Calculated properties

- W(110), with half a layer of O in threefold hollows (2×1) versus amorphous SiO2 with 4.1 OH per nm², initial uptake of HfCl4 with no inhibitor, precursor pressure of 10 Pa: transition-state theory on rev-vdW-DF2//r2SCAN+rVV10 (no better than guessing on published processes) (remark: this method missed its lab check on sticking probabilities; first steps on ideal surfaces, not a film's selectivity; one patch of a glass that a learned potential made; the limits are for a further step that takes 1 s or no time; the slab has a lower form; this approach missed its lab check on selectivity; uptake on O-covered W may be too high) lower limit of log10 of the uptake rate on O-covered W over that on SiO2 (350 °C) -1.9, upper limit of log10 of the uptake rate on O-covered W over that on SiO2 (350 °C) 1.0
- reaction Ru(dmbd)(CO)3(g) + 15 O3(g) → Ru(s) + 9 CO2(g) + 5 H2(g) + 15 O2(g), dmbd: 2,3-dimethylbutadiene: ωB97M-V with measured sublimation enthalpies (remark: this method missed its lab check) enthalpy of reaction at 298 K -59.94 eV
- amorphous InGaZnO$_4$ cooled from the melt at 270 K/ps, 24 Zn atoms, no defects, quench #7: HSE06 on r2SCAN geometries (remark: such values missed their lab check; a learned potential made the glass) mean absolute C_Q(⁶⁷Zn) (all sites) 19.6 MHz, average magnitude of C_Q(⁶⁷Zn) for the 15 Zn atoms bonded to 4 O 21.9 MHz, average magnitude of C_Q(⁶⁷Zn) for the 7 Zn atoms bonded to 5 O 14.3 MHz
- adsorbate layer of C$_6$H$_6$ on Si-terminated C54-type TiSi$_2$(111), A = 1.82 nm²: RPBE//rev-vdW-DF2 (remark: not checked against measurements; at best metastable in rev-vdW-DF2; lies above a mixture of thinner and denser layers in rev-vdW-DF2) integral adsorption energy per adsorbate at 2.8 nm⁻² (negative if bound) 0.59 eV
- 3R-molybdenum disulfide, Cu interstitial, atoms exchanged with reservoirs of the pure elements: r2SCAN+rVV10 with HSE06 band edges (remark: a lower state may be missing; not checked against measurements) formation energy with the Fermi level at midgap 0.91 eV, thermodynamically stable charge state at E$_F$ = E$_{VBM}$ + E$_g$/2 1 e
- amorphous HfO$_2$ bearing 6.7 OH per nm², with adsorbed XeF$_2$, molecular adsorption, coverage 0.84 nm⁻²: HSE06-D3//r2SCAN+rVV10 (remark: not checked against measurements; one small patch, and a learned potential made the glass; at best metastable, as a reacted form is lower in r2SCAN+rVV10) adsorption energy E$_{ads}$ (negative = exothermic) -0.65 eV
- amorphous Si$_3$N$_4$ surface with 4.3 NH$_2$ nm⁻² and 4.3 NH nm⁻², reaction Mo(CO)6 → Mo(CO)5* + CO at a full inhibitor layer of HCOOH (bound by HCOOH + NH2* → CHO2* + NH3; 4.3 per nm²), supercell area of 1.16 nm²: HSE06-D3(BJ)//r2SCAN+rVV10 (remark: not checked against measurements; an unconfirmed saddle; its edge-sharing tetrahedra may be unusually reactive; one patch of a glass that a learned potential made; the slab has a lower form) TS energy relative to separated reactants 0.70 eV, transition-state energy relative to the adsorbed state 1.34 eV, change in transition-state energy due to the inhibitor (inhibited − uninhibited, most favorable site on each) 0.22 eV
- CH$_3$CHC(ads) → CH$_2$CHC(ads) + H(ads) on Al$_3$Sc(111) with mixed Al/Sc termination: harmonic transition-state theory on RPBE//rev-vdW-DF2 decadic logarithm of the forward rate coefficient in s⁻¹ at 200 °C 3.4, decadic logarithm of the forward rate coefficient in s⁻¹ at 300 °C 4.9, decadic logarithm of the forward rate coefficient in s⁻¹ at 400 °C 6.0, base-10 logarithm of the per-site reverse rate constant in s⁻¹ at 300 °C and unit coverages 9.3
- cyclo[CH(O)CHCHCHCH] adsorbed on Rh(111) precovered with 9.9 O per nm², A = 1.01 nm²: rev-vdW-DF2 (remark: the layer rearranges into a higher form than its reference, and a lower one may exist; the search may have missed a lower arrangement of the layer) net charge of the adsorbed species by Bader analysis -0.18 e, ΔΦ (after minus before adsorption) -1.14 eV, ω$_{max}$ of the adsorbate (harmonic) 3127 1/cm
- gas-phase dissociation Ge(vinyl)3⁺ → Ge(vinyl)2 + C2H3⁺: ωB97M-V//ωB97X-D3(BJ) (remark: not checked against measurements) ΔE of dissociation at 0 K 4.60 eV
- Ti(NMe2)4 adsorbed on bare W(110), coverage 0.88 per nm², reacted: split into TiC8H23N4 (on W) and H (on W), 2 C-H bonds opened and 1 Ti-H bond formed: r2SCAN+rVV10 (remark: this method missed its lab check; other products may be lower) ΔE$_{ads}$, reactive, from the gas phase (exothermic < 0) -4.99 eV
- La$_3$Pt$_4$Zn$_4$ (No. 71), r2SCAN-relaxed structure, a < b < c: LAK average Fermi velocity 4.92 ×10⁵ m/s